Calculated properties

aqueous oxidation of the Si-Ge bond of Si(OH)2-Ge on an edge of a ten-atom cage cut from silicon and capped with H, as on a (100) face, with Si elsewhere (a cluster model of SiGe) by H2O2, 3 extra explicit H2O, [etchant] = 1 M, multistep oxidation pathway
functional: ωB97M-V/C-PCM//B3LYP-D4
remark: this method missed its lab check; ωB97M-V's barriers for Ge and SiGe are far above those from measured etch rates
Gibbs energy of activation at 25 °C taken as the largest increase from the reactants or any preceding minimum: 83.4 kJ mol⁻¹
log₁₀(k_TST/s⁻¹) per bond (25 °C, [etchant] = 1 M): -1.8

reaction Ru(cymene)(chd)* → Ru(chd)* + cymene* on Ru(10-15) precovered with 5.9 O per nm², 1.69 nm² cell, chd: 1,3-cyclohexadiene, cymene: p-cymene
functional: harmonic transition-state theory on optB88-vdW//rev-vdW-DF2
remark: the same calculation in rev-vdW-DF2 missed its lab check on clean surfaces' barriers; the layer rearranges into a higher form than its reference, and a lower one may exist; an adsorbate's ring lies on the surface, and has nearly left its metal; an adsorbed state may be short-lived; it may split as it lands; the barrier may be far too high, as the path may not begin at the reactant's lowest pose; the search may have missed a lower arrangement of the layer; the path may rise further; only an estimate, as no saddle converged; may be too fast, as any rise to the separated fragments isn't counted
log10(k_f/s⁻¹) at 200 °C: 7.0
log10(k_f/s⁻¹) at 300 °C: 8.1
log10(k_f/s⁻¹) at 400 °C: 8.8

pristine Au(111) slab, band of the antisymmetric C-H stretch of CH3 bonded to N (4 modes per cell) at the reacting site after the step SiMe3(NMe2) → SiMe3* + NMe2*, computational cell 1.2 nm² in area
functional: r²SCAN+rVV10
remark: not checked against measurements; the real surface's full reconstruction is left out; the product may have lower forms
IR intensity per cell with the field normal to the surface: 24 km/mol

MoC (space group P-6m2), Bi migration by the vacancy mechanism, on C's site, paired with a vacancy of C
functional: r2SCAN
net atomic charge of Bi from Bader analysis, lowest-energy state: -0.15 e
magnetic moment of Bi in the lowest-energy state: 0 μB
ground-state relaxation volume: 22.5 Å^3
d_min(Bi-Mo) in the lowest-energy configuration: 2.46 Å
d_min(Bi-C) in the lowest-energy configuration: 2.98 Å

TaSi₂ (tantalum disilicide) (space group P6₂22, #180), free-standing (0001) slab, 1.31 nm thick,, number of atomic layers: 6, T: 300 K, transport axis: [101̄0]
functional: PBEsol on rescaled r²SCAN geometries
remark: not checked against measurements
width-normalized ballistic conductance: 9.29 G₀/nm
Sharvin conductance per unit cross section G_Sh/A: 0.551 ×10¹⁵ S/m²
ballistic G/A as a fraction of the bulk value: 1.53
electrical conductivity normalized to the bulk value for the same constant relaxation time: 1.14

silicon (001) (clean, 2x1 reconstruction), gain peak (mostly the antisymmetric stretch of H bonded to Ge and Si) in the infrared difference spectrum (after less before, reacting groups only, field normal to the surface, 20 cm-1 line width) of the step Ge2H6(g) → Ge2H5* + H* (at the two atoms of one dimer (bare Si and bare Ge)), computational cell 2.4 nm² in area
functional: r²SCAN+rVV10
remark: the product may have lower forms
harm. freq.: 1695 cm^-1

pristine iridium (111) substrate, C atom (bonded to O and 2 C, and to Ir of the surface; C-O 1.40 Å, C-C 1.44 to 1.50 Å, C-surface Ir 2.19 Å) of intact adsorbed Ir(acac)3, θ = 0.63 nm⁻²
functional: r²SCAN on r²SCAN+rVV10 geometries
C Bader charge (ground state): 0.46 e
Bader charge of C with the core hole (hole charge included): -0.57 e
adsorbate's uptake of Bader electrons in response to core ionisation (overstates the charge transfer): 0.90

polar orthorhombic (Pca21) Hf₀.₅Zr₀.₅O₂ with Gd on 12.5% of the cation sites and compensating vacancies on 3.12% of the O sites, ε = +2% (biaxial), (001) film, Hf₁₄Zr₁₄Gd₄O₆₂ SQS supercell, uniform P reversal along the tetragonal-mediated path
functional: HSE06 on r²SCAN+rVV10 geometries
remark: not checked against measurements; the tetragonal structure is distorted; the reversed state isn't stable
barrier to the t-phase: 21.2 meV per formula unit

activated complex in the gas-phase protolytic reaction between RhF₆ and CH₃OH that yields Rh(CH₃O)F₅ and HF, S = 3/2
functional: ωB97X-D3(BJ)
remark: a structure keeps a stray imaginary mode
modulus of the imaginary frequency ω‡: 108 cm^-1
Hirshfeld group charge Q of the atoms originating from the first reactant: -0.24 e
total spin population on the atoms of the first reactant: 2.00

Ge (germanium), nickel interstitial defect, neutral charge state
functional: PBEsol (partly with r²SCAN force constants) + T-matrix
remark: not checked against measurements; the host's gap nearly or wholly closes in this functional; rough, as an atom is too loosely held to be harmonic; sensitive to a small gap between the defect's levels
minimum resonant phonon-scattering frequency, sharp or broad, from the phase shifts δ(ω): 1.1 THz

monoclinic hafnium dioxide, oxygen divacancy, O sites: CN = 3 to Hf, d_avg = 2.08 Å, and CN = 3 to Hf, d_avg = 2.08 Å, M = 1 μB (q = +3), 0 μB (q = +2)
functional: DD-r²SCAN + one-dimensional multiphonon theory with HSE06 coupling
remark: the pair isn't bound at some charges; from an extrapolated curve; other routes probably dominate; such values missed their lab check badly, and real capture can be far faster
direct multiphonon-emission cross section for conduction-band electron capture at 300 K, q = +3: 1.4e-21 cm²

(0001) surface of α-Al₂O₃, hydroxylated with 15.3 bridging OH per nm², reaction O-H* + NbF5 → O-NbF4* + HF (first ligand exchange), simulation box cross-sectional area: 1.37 nm2
functional: r²SCAN+rVV10
remark: charges from the smooth valence density
q_Bader(reacting H) at the TS: 0.69 e
q_Bader(reacting Nb) at the TS: 3.05 e
q_Bader(reacting F) at the TS: -0.76 e

Mo(CO)₆ on Si-terminated tetragonal MoSi₂(112) with 3.6 N(CH₃)₂ nm⁻² preadsorbed, slab area 1.65 × 10⁻¹⁴ cm² per cell
functional: rev-vdW-DF2
remark: this method missed its lab check on clean surfaces
adsorption energy (negative values indicate binding): -0.40 eV

clean Y₂O₃(111) surface of the bixbyite phase, reaction YCl3* + CH3CN(g) → YCl3(CH3CN)* at a top Y atom (originally bonded to 5 O), periodic surface cell, 1.94 nm² in area
functional: RPBE//r²SCAN+rVV10
remark: not checked against measurements; a state may be metastable
energy change on ligand uptake: 0.02 eV

amorphous oxide of Ga and Zn in the atomic ratio 1:1, Ga atom (bonded to 4 O; 3.27 Å from the defect) at interstitial H (charge -1; as H on metal; nearest metals Zn at 1.7 Å, Zn at 1.7 Å, Zn at 3.2 Å, Ga at 3.3 Å and Ga at 3.3 Å)
functional: LAK on r²SCAN geometries
remark: such values missed their lab check; a learned potential made the glass; usually not the lowest form at this charge
nuclear quadrupole coupling constant C_Q of ⁷¹Ga: 16.0 MHz

HfZrO₄ (HZO) (space group Pc, #7), nitrogen-on-oxygen substitution, O site, 2 Hf + 1 Zr neighbours at a mean 2.11 Å, net moment 1 μB at charge +2 and 0 μB at charge +1, metastable form at charge +2
functional: HSE06
remark: such energies were too low in their lab check
vertical luminescence energy for conduction-band electron capture, initial defect charge +2: 2.60 eV
vertical excitation energy from the defect level to the CBM, initial charge state +1: 5.35 eV